First-principles data

[TASK] F-decorated V_O near the interface between the (001) face of monoclinic HfO2 and amorphous SiO2, 0.5 Å into the monoclinic HfO2 from interface 2 (remark: one site in one model; includes a wider rearrangement of the stack; the same calculation in HSE06 missed its lab check): height of the +1/-1 charge-state transition level above the valence band maximum of monoclinic HfO2 = 3.65 eV, height of the -1/-2 charge-state transition level above the valence band maximum of monoclinic HfO2 = 4.96 eV